bare monoclinic ZrO2(-111), W atom (in Cl5W; bonded to 5 Cl, and to O of the surface) of reacted WCl6 (split into Cl5W (on O and Zr) and Cl (on Zr)), coverage 0.75 per nm²; PBEsol ΔSCF on r2SCAN+rVV10 geometries (remark: not checked against measurements; other products may be lower; less sure, as electrons probably drifted into a level that the hole pulls down; less sure for a transition metal in a compound); W 4f7/2 CLS relative to W coordinated to 6 Cl in an isolated WCl$_6$ molecule -1.89 eV
clean NiSi(010) surface (indexed in Pnma with b as the shortest axis), W atom (bonded to 4 N, and to Ni of the surface) of intact adsorbed W(NtBu)2(NMe2)2, areal coverage of 0.44 per square nanometer; r2SCAN ΔSCF on r2SCAN+rVV10 geometries (remark: not checked against measurements; the thin slab distorts; the surface is metastable, as it has a lower form; partly dissociated, with a bond stretched by over 18%; less sure for a transition metal in a compound); core-level W 4f7/2 binding-energy shift (relative to W bonded to 4 N in gaseous W(NtBu)2(NMe2)2, after adding the adsorbate-free surface's work function) -0.93 eV; initial-state part of the W 4f7/2 shift (relative to W bonded to 4 N in gaseous W(NtBu)2(NMe2)2, after adding the adsorbate-free surface's work function) 2.09 eV; final-state (screening) part of the W 4f7/2 shift (relative to W bonded to 4 N in gaseous W(NtBu)2(NMe2)2, after adding the adsorbate-free surface's work function) -3.02 eV
clean (110) surface of tungsten, W atom (in ClOW; bonded to O and Cl, and to 3 W of the surface) of reacted WOCl4 (split into ClOW (on W) and 3 × Cl (on W)), areal coverage of 0.88 per square nanometer; PBEsol ΔSCF on r2SCAN+rVV10 geometries (remark: not checked against measurements; other products may be lower; less sure for a transition metal in a compound); W 4f7/2 CLS after adding the surface's pre-adsorption work function (ref. W bonded to O and 4 Cl in WOCl$_4$ gas) -6.00 eV
bare Ge(100), with buckled dimers (p(2×2)), W atom (bonded to 6 F, and to Ge of the surface) of intact adsorbed WF6, coverage 0.78 per nm²; HSE06 ΔSCF on r2SCAN+rVV10 geometries (remark: not checked against measurements; partly dissociated, with a bond stretched by over 18%; less sure, as electrons probably drifted into a level that the hole pulls down; less sure for a transition metal in a compound); W 4f7/2 CLS relative to W coordinated to 6 F in an isolated WF$_6$ molecule -5.74 eV